{"formula": "4H-SiC", "sg": "P63mc", "case": "Pt on C's site, 4H polytype, quasi-cubic (k) C site, charge +2, no free-carrier scattering, 1e20 defects/cm³", "xc": "HSE06 (partly with r2SCAN force constants) + T-matrix and Boltzmann transport", "remark": "the same calculation in r2SCAN missed its lab check on dopants that give free carriers; the defect's scattering is probably a little low; from a small supercell, whose images affect the defect strongly", "average rate of phonon scattering by defects at 2 THz from bond-stiffness changes alone [ns⁻¹]": 0.17, "average rate of phonon scattering by defects at 3 THz from bond-stiffness changes alone [ns⁻¹]": 0.97, "average rate of phonon scattering by defects at 4 THz from bond-stiffness changes alone [ns⁻¹]": 5.9, "average rate of phonon scattering by defects at 6 THz from bond-stiffness changes alone [ns⁻¹]": 46, "average rate of phonon scattering by defects at 8 THz from bond-stiffness changes alone [ns⁻¹]": 150, "average rate of phonon scattering by defects at 12 THz from bond-stiffness changes alone [ns⁻¹]": 140}